{"compound": "Cd2In2Se5", "space_group": "No. 4", "method": "r2SCAN+rVV10", "net magnetic moment [μB/atom]": 0.00}
{"compound": "CsSc17Hf5Se24S12", "space_group": "No. 10", "method": "r2SCAN+rVV10", "density [g/cm³]": 4.38, "energy above competing phases [meV/atom]": 30, "cohesive energy [eV/atom]": 5.44}
{"compound": "MgBeAl4Si2N8", "space_group": "No. 6", "method": "HSE06 hybrid DFT", "calculated least direct gap [eV]": 6.12}
{"compound": "Rb2KHgInTeS3", "space_group": "No. 14", "method": "HSE06 hybrid DFT", "calculated least direct gap [eV]": 2.41, "calculated band gap with spin-orbit coupling [eV]": 2.25}
{"compound": "ThPt3", "space_group": "No. 221", "method": "the RPA on the bulk modulus (on r2SCAN's orbitals)", "bulk modulus by the RPA [GPa]": 195}
{"compound": "Sr2MgCdAs2Se", "space_group": "No. 10", "method": "r2SCAN meta-GGA", "shear modulus [GPa]": 34, "Young's modulus [GPa]": 84}
{"compound": "MnNi12Si12", "space_group": "No. 47", "method": "r2SCAN meta-GGA", "volume [Å³/atom]": 12.1}
{"compound": "AgCuZnSiS4", "space_group": "No. 7", "system": "(0 1 0) surface plane, slab: large", "method": "the study of adsorption in HSE06 (starting from r2SCAN's structures)", "adsorption energy of CO by HSE06 [eV]": -0.45}
{"compound": "AgZn6Al17O32", "space_group": "No. 115", "method": "r2SCAN meta-GGA", "bulk modulus [GPa]": 208}
{"compound": "Na2Sn3B3N3Se4", "space_group": "No. 150", "method": "HSE06 hybrid DFT", "calculated band gap [eV]": 0.67}
{"compound": "CdP2O6N2H6", "space_group": "No. 143", "method": "r2SCAN+D4", "net magnetic moment [μB/atom]": 0.00}
{"compound": "Ni6IrAl6Si2", "space_group": "R-3m", "method": "OFR2", "net magnetic moment [μB/atom]": 0.00}